HISS run on a-HfO2/a-In3GaZn2O8 interface with a nearby oxygen vacancy, 2.9 Å deep in the a-In3GaZn2O8 layer measured from interface 1, bonded to 2 Ga and 2 In (remark: one site in one model; a metastable level in HSE06; the glass itself may hold the carrier; a charge may be bound only by the small cell; the same calculation in HSE06 missed its lab check) finished: +1/0 trap level above the valence band edge of amorphous In3GaZn2O8 = 2.92 eV